Computed values

According to DFT-LDA, the (010) face of YGaAl2N4 (C2/m) (6.1 Å film) (remark: doubtful: it includes the strain energy of another functional's geometry) has a surface energy per unit area of 2.08 J/m².
According to DFT (PBEsol), the (010) face of Fe3Ni (Cmmm) (3.9 Å film) has a surface energy per unit area of 2.61 J/m².
According to DFT (PBE), the (110) face of TiGeSi (F222) (6.4 Å film) has a surface energy per unit area of 1.52 J/m².
At the PET-MAD-S 1.6+D3(BJ) (machine-learned potential) level, the (010) face of In2AlPAs2 (Cm) (8.3 Å film) shows a surface energy per unit area of 0.82 J/m².
At the PET-OMat-S (machine-learned potential) level, the (100) face of C49 titanium disilicide (5.3 Å film) shows a surface energy per unit area of 1.98 J/m².
At the DFT-LDA level, the (100) face of ZrGa3 (I4/mmm) (3.9 Å film) shows a surface energy per unit area of 1.78 J/m².
At the DFT (PBE) level, the (111) face of face-centered cubic cobalt (12.2 Å film) shows a surface energy per unit area of 2.06 J/m². As measured, Co (Fm-3m) has a mean surface energy of 2.282 J/m² (high temperature, near melting point).
At the PET-OMat-S (machine-learned potential) level, the (111) face of NaTh3 (Pm-3m) (14.3 Å film) shows a surface energy per unit area of 0.76 J/m².